DFT results

Formula & Space group & Case & Functional & Work function [eV] \\
\hline
CoNiGe & Pmc21 & (110) surface, 10.0 Å film & r2SCAN & 4.77 \\
intermetallic Zr2MnCu(110) & P4/mmm & slab thickness = 6.8 Å & r2SCAN & 4.03 \\
MgLaPd & P-62m & (10-10) surface, 19.8 Å film & mBEEF & 2.77 \\
tantalum carbide (Ta2C) & P-31m & (11-20) face, slab thickness = 10.7 Å & PBEsol & 3.67 \\